First-principles data

RbLi2BiBrCl5 (space group P1)
functional: PBEsol
bulk modulus: 14 GPa

AgBO2 (space group I-42d, #122)
functional: PET-MAD-S 1.6 (machine-learned potential)
bulk modulus: 200 GPa

Zn2PtAg (space group P4/mmm, #123)
functional: PET-MAD-S 1.6 (machine-learned potential)
bulk modulus: 111 GPa

HfTiGe (space group Ima2, #46)
functional: PBEsol
bulk modulus: 140 GPa

Be2CdZn3Se6 (space group P3m1)
functional: PET-OMat-S (machine-learned potential)
bulk modulus: 58 GPa

Ba3Sc2S6 (space group I4/mmm, #139)
functional: PBEsol
bulk modulus: 53 GPa

Mo3W3Pt2 (space group C2)
functional: MACE-MPA-0 (machine-learned potential)
bulk modulus: 238 GPa

Ni5AuSn6 (space group R-3, #148)
functional: PBEsol
bulk modulus: 123 GPa

TiRhCu2 (space group P4/mmm)
functional: PET-MAD-S 1.6 (machine-learned potential)
bulk modulus: 167 GPa

EuIrGe2 (space group R-3m)
functional: PBEsol
bulk modulus: 99 GPa

MnCo2FeN (space group P4/mmm, #123)
functional: PBEsol
bulk modulus: 240 GPa

BaNiZnF6 (space group P312)
functional: MACE-MPA-0 (machine-learned potential)
bulk modulus: 59 GPa

Sc4GaN5 (space group R-3m)
functional: HSE06
bulk modulus: 221 GPa

BaCaAuAs (space group F-43m)
functional: WC
bulk modulus: 48 GPa

RbKHgTe (space group F-43m, #216)
functional: PET-OMat-S (machine-learned potential)
bulk modulus: 13 GPa

PdPtAgGa (space group I4/mmm, #139)
functional: PBEsol
bulk modulus: 174 GPa